DFT results

formula & space group & case & functional & result & experimental value \\
\hline
SrPt2SiAl & No. 119 & - & HSE06 & ΔEf -0.99 eV atom⁻¹ & - \\
zincblende beryllium selenide & - & under biaxial strain of +2.4% in the (111) plane, other dimensions fixed & AM05 & theoretical smallest direct gap 3.870 eV & unstrained BeSe (zincblende, F-43m): smallest direct gap 5.5 eV (direct gap at zone centre) \\
W2RhAg intermetallic & No. 139 & - & r²SCAN & mean atomic volume 15.3 Å3/atom & - \\
TaGeAs & No. 107 & - & PBEsol & mean atomic volume 16.0 Å3/atom & - \\